Compound	Space group	Case	Functional	Remark	Substitutional energy [eV]
CrB-type calcium monosilicide	#63	scandium substitutional on calcium, 1 in 16	PBEsol	-	-0.03
4H-SiC	P63mc	Ga substituting for Si (site 1 of 2), 1 in 16	PET-MAD-S 1.6 (machine-learned potential)	-	1.93
BaSrHfZrO6	P4/mmm	In substituting for Zr, 1 in 4	PBEsol	-	7.63
Sb4Se3Te3	P-1	Bi substituting for Se (3-fold site), 1 in 9	r2SCAN+rVV10	doubtful: it includes the strain energy of another functional's geometry	0.49
cubic PbCa3F8	#221	sulfur substitutional on fluorine, 1 in 16	PBEsol+D3(BJ)	doubtful: it includes the strain energy of another functional's geometry	6.25
rhombohedral ZnMgO2	#166	gallium substitutional on zinc, 1 in 8	PET-OMat-S (machine-learned potential)	-	0.92
cubic Mg4Se3S	#221	antimony substitutional on sulfur, 1 in 4	LDA	doubtful: it includes the strain energy of another functional's geometry	3.87
Th3P4-type hafnium(IV) nitride	-	carbon substitutional on nitrogen, 1 in 16	MACE-MPA-0+D3(BJ) (machine-learned potential)	-	3.17
trigonal Ge2Si3C3Sn2	#156	antimony substitutional on tin (3-fold site), 1 in 6	PET-OMat-S (machine-learned potential)	-	1.23
orthorhombic TiVSi2	#65	yttrium substitutional on vanadium, 1 in 8	MACE-MPA-0 (machine-learned potential)	-	-1.72
orthorhombic TaTiSi4	#22	zirconium substitutional on titanium, 1 in 6	PET-OMAD-S (machine-learned potential)	-	0.21
triclinic Bi4Sb2STe8	#2	tin substitutional on bismuth (next to 2 S and 4 Te), 1 in 8	MACE-MPA-0 (machine-learned potential)	doubtful: it includes the strain energy of another functional's geometry	0.05
InGa3P4	R3m	As substituting for P (site 1 of 4), 1 in 16	PET-OMat-S (machine-learned potential)	-	0.29
L12 InAg3	-	zinc substitutional on indium, 1 in 8	LDA	doubtful: it includes the strain energy of another functional's geometry	0.04
delafossite silver indium oxide	-	lead substitutional on indium, 1 in 7	LDA	doubtful: it includes the strain energy of another functional's geometry	1.94
zinc-blende indium nitride	-	arsenic substitutional on nitrogen, 1 in 16	LDA	doubtful: it includes the strain energy of another functional's geometry	1.32
cubic calcium fluoride (CaF2)	#225	oxygen substitutional on fluorine, 1 in 32	r²SCAN	-	4.96
layered hexagonal aluminum nitride	#194	germanium substitutional on aluminum, 1 in 16	PET-OMat-S+D3(BJ) (machine-learned potential)	-	4.33
hexagonal Ga2TeSe	#187	antimony substitutional on tellurium, 1 in 8	SevenNet-0+D3(BJ) (machine-learned potential)	-	0.77
monoclinic Al2Ga3As4Sb	#8	silicon substitutional on arsenic (site 2 of 4), 1 in 12	PET-OMAD-S+D3(BJ) (machine-learned potential)	-	1.11
ZrTi3Si8	Amm2	Ge substituting for Si (next to 2 Si, 4 Ti and 2 Zr), 1 in 24	PBEsol	-	0.25
MoWO4	-	ruthenium substitutional on molybdenum in a sheet, 1 in 6	PBE	doubtful: it includes the strain energy of another functional's geometry	4.53
Ga2SeS	P-6m2	Zn substituting for Ga (next to 1 Ga and 3 Se), 1 in 16	LDA	doubtful: it includes the strain energy of another functional's geometry	0.90
trigonal NbTaCN	#156	selenium substitutional on carbon, 1 in 9	PBEsol	-	3.97